At the DFT-PBE level, rhombohedral ordered AlP0.5As0.5 in R3m shows a static relative permittivity of 11.